{"compound": "CH2CCH/Co(0001) adsorption system", "method": "rev-vdW-DF2", "net atoms-in-molecules (AIM) charge of the adsorbate [e]": -0.73, "change in work function due to adsorption of one adsorbate per 0.85 nm² [eV]": -0.57, "highest-frequency harmonic mode of the adsorbate [cm^-1]": 3065}
{"compound": "the reaction C2* → 2 C* on Mo(321)", "method": "r2SCAN+rVV10//rev-vdW-DF2", "remark": "the same calculation in rev-vdW-DF2 missed its lab check", "E_TS − E_IS, with the adsorbed reactant as initial state [eV]": 1.74}